{"compound": "bare monoclinic HfO2(001)", "system": "ordered monolayer of the carboxylic acid C9H18O2 (R-COOH → RCOO* + H*, R = octyl, H* on a surface anion)", "method": "r²SCAN+rVV10 on rev-vdW-DF2 geometries", "remark": "this kind of calculation missed its lab check; at one density or more, includes a rearrangement of the surface", "energetically most favourable coverage on a per-molecule basis, of 2.53 and 3.79 [molecules/nm²]": 2.53}